Calculated properties

[r2SCAN+rVV10] gallium-doped Al₀.₈₃Sc₀.₁₇N, hexagonal BN-like polymorph with planarity enforced, 8.33% cation-site doping, stress-free, one quasi-random Al36Sc8Ga4N48 cell: effective coordination of N atoms = 4.6, mean bond length around N = 1.982 angstrom
[LC-ωPBE-D3(BJ)/SMD//B3LYP-D4] aqueous cleavage of the B-O bond of [B(OH)F2-OSiH3]⁻ (a cluster model of borosilicate glass) by HF, 3 further explicit waters, etchant at 1 mol/L, dissociative path (remark: this method missed its lab check): ΔG of the reactant complex vs. separated reactants (25 °C) = 16.2 kJ/mol, Gibbs energy of the first transition state relative to the separated reactants (B-O breaks and H transfer, 25 °C) = 78.4 kJ/mol, free-energy change at 25 °C from the separated reactants to the intermediate with the bond broken and the site left vacant = 72.5 kJ/mol, free energy of the product complex with respect to the isolated reactants at 25 °C = 6.0 kJ/mol
[ωB97M-V//r2SCAN+rVV10] hydroxylated α-cristobalite SiO₂(101) with 4.9 single silanols per nm², reaction Hf-O-H* + TiCl4 → Hf-O-TiCl3* + HCl (next cycle's ligand exchange; following O-H* + HfCl4 → O-HfCl3* + HCl and then O-HfCl3* + H2O → O-HfCl2(OH)* + HCl and then O-HfCl2(OH)* + H2O → O-HfCl(OH)2* + HCl and then O-HfCl(OH)2* + H2O → O-Hf(OH)3* + HCl; the grafted Hf is bonded to one O and one OH of the surface), 1.63 nm² cell (remark: not checked against measurements): reaction energy from separated reactants to separated products, best site found = -0.55 eV
[detailed balance with unit sticking on rev-vdW-DF2] BH₂Cl/Co(0001) (remark: this method missed its lab check on binding energies): log10 of the rate constant for desorption in s⁻¹ at 200 °C = -4.1, log10 of the rate constant for desorption in s⁻¹ at 300 °C = -0.5, log10 of the rate constant for desorption in s⁻¹ at 400 °C = 2.1
[ωB97M-V//ωB97X-D3(BJ)] vapor-phase abstraction reaction of RhH(CO)₄ with hydrogen atoms producing Rh(CO)₄ and H₂ (remark: this method missed its lab check on transition metals' reaction enthalpies): enthalpy of reaction at 298 K = -143.1 kJ/mol, ΔrG(100 °C, 1 bar) = -151.1 kJ/mol, ΔrG(200 °C, 1 bar) = -153.2 kJ/mol, ΔrG(300 °C, 1 bar) = -155.2 kJ/mol, ΔrG(400 °C, 1 bar) = -157.1 kJ/mol
[PBE0-D3(BJ)] gaseous HfF4(NCMe), NCMe: acetonitrile: dipole moment μ = 8.92 D, HOMO level = -10.72 eV, computed frontier orbital energy gap = 9.78 eV, ZPE = 144.1 kJ/mol, S°_298 = 441 J/(mol K), harmonic frequency of the mode with the highest IR intensity = 627 cm^-1
[r2SCAN + T-matrix and Boltzmann transport] diamond-cubic Ge (Fd3̄m, No. 227), P on a lattice site, charge +1, no free-carrier scattering, 1e20 defects/cm³ (remark: this method missed its lab check on dopants that give free carriers): kL (T = 300 K, boundary scattering length 20 nm) = 7.89 W/m·K, kL (T = 300 K, boundary scattering length 100 nm) = 17.0 W/m·K, kL (T = 300 K, boundary scattering length 1000 nm) = 31.6 W/m·K
[r2SCAN+rVV10] surface-fluorinated α-Al₂O₃(0001) having 15.3 bridge-bonded F/nm² and then taking up 0.7 HF/nm², 1.37 nm² cell: q_F from Bader charge analysis, averaged over added F with 1 H in the first coordination shell = -0.73 e, average F-H distance for added F with 1 bonded H neighbors = 0.924 angstrom
[r2SCAN ΔSCF] bixbyite In₂O₃ (Ia3̄, No. 206), interstitial F paired with a Ge-for-In substitution, charge 0, on the In site with 6 O at 2.18 Å, atom: F with 4 In at 2.17 to 2.68 Å and 6 O at 2.43 to 2.71 Å, part of the defect (remark: such values missed their lab check, which had only other elements): F 1s core-level binding energy shift relative to substitutional F on the O site in charge state +1 = -1.71 eV, initial-state contribution to the F 1s core-level shift relative to substitutional F on the O site in charge state +1 = -1.89 eV, core-hole screening contribution to the F 1s binding-energy shift with respect to substitutional F_O with charge +1 = 0.18 eV
[ωB97M-V//ωB97X-D3(BJ)] gas-phase dissociation Al(SiMe3)Cl2⁺ → Al(SiMe3)Cl⁺ (rearranged) + Cl (remark: not checked against measurements): dissociation energy (T = 0 K) = 2.12 eV
[LAK on r2SCAN geometries] amorphous Ga-Zn-O with Ga:Zn = 2:1, O atom (bonded to 3 Ga; 2.50 Å from the defect) at an O vacancy holding one H (charge +1; as H on metal; the missing O was bonded to 3 Ga; nearest metals Ga at 1.8 Å, Ga at 2.0 Å, Ga at 2.3 Å, Ga at 3.3 Å and Zn at 3.4 Å) (remark: such values missed their lab check; a learned potential made the glass): C_Q(¹⁷O) = 5.10 MHz
[r2SCAN+rVV10] H₂S on chlorinated monoclinic HfO₂(1̄11) with 2.3 terminal and 6.9 bridging Cl per nm², coverage 0.76 per nm², intact (remark: not checked against measurements): adsorption energy, defined as E(adsorbate/surface) − E(surface) − E(free adsorbate) = -0.25 eV
[r2SCAN-D4//ωB97X-D3(BJ)] gas-phase reaction CH3CH2SH + Si(O)(OSiH3)2 → Si(OH)(OSiH3)2(SCH2CH3), second reactant: a molecular model of a silanone, which is an Si=O; surface modeled: silica (remark: not checked against measurements): enthalpy of reaction at 298 K = -244.8 kJ/mol
[harmonic transition-state theory on rev-vdW-DF2] the reaction N2O* → N2* + O* on Ru(0001) precovered with 1.9 (EtCp) per nm², 1.59 nm² cell (remark: this method missed its lab check on clean surfaces' barriers; the barrier may be too high, as the path starts above the reactants' lowest state; the saddle has no imaginary mode on a rigid slab; the saddle is mainly another motion than the bond's breaking): log10(kf/s⁻¹) at 200 °C = 7.0, log10(kf/s⁻¹) at 300 °C = 8.1, log10(kf/s⁻¹) at 400 °C = 8.8, log10 of the reverse rate constant in s⁻¹ at 300 °C, per site at unit coverages = -14.2, log10 of the probability of reaction per impinging gas molecule at 300 °C, provided the layer does not block it = 0.0
[ωB97M-V/SMD//B3LYP-D4] the aqueous cleavage of the Ga-O bond of Ga(OH)F(H2O)-OGa(OH)2(H2O) (a cluster model of Ga2O3) by HF2⁻, 3 further explicit waters, etchant at 1 mol/L, a path on which the metal first binds the new group (remark: this method missed its lab check; includes the metal's uptake of water; the metal may hold too few waters; forms with a further bridge, which can be much lower, were left out): ΔG of the reactant complex vs. separated reactants (25 °C) = -2.0 kJ/mol, activation free energy from the separated reactants to the first transition state (Ga–F bond formation) at 25 °C = 16.5 kJ/mol, Gibbs free energy of the first intermediate (bond intact, new non-water ligand on the metal) relative to the separated reactants at 25 °C = -39.0 kJ/mol, Gibbs free energy of TS2 (Ga–F bond formation) relative to the separated reactants at 25 °C = -14.5 kJ/mol, ΔG of the second intermediate vs. separated reactants (bond intact, new ligand other than H2O on the metal, 25 °C) = -57.9 kJ/mol, TS3 free energy vs. free reactants (Ga-O bond rupture, 25 °C) = -20.1 kJ/mol
[DFT (r2SCAN)] Ce-doped polar orthorhombic (Pca2_1) HfO₂ with Ce on 12.5% of cation sites, the dopants filling adjacent cation planes normal to the polar phase's c axis in turn, stress-free, Hf28Ce4O64 cell, uniform polarization reversal with oxygen crossing the cation planes, through Pbcm (remark: the same calculation in r2SCAN+rVV10 missed its lab check; real films switch at far lower fields): ideal coercive field from the steepest point of the switching energy profile, forward = 16.9 MV/cm, intrinsic coercive field from the maximum slope of the switching path, backward = 16.9 MV/cm